Simulation summary

Ti3GaC2 (space group P63/mmc) by r2SCAN → plasma frequency along the a axis 4.2 eV, Drude plasma energy ħω_p in the c direction 1.7 eV
MnSr$_3$N$_3$ (space group P6$_3$/m, no. 176) by PBEsol → EPC constant λ for minority-spin electrons 0.21, minority-spin transport electron-phonon coupling constant 0.21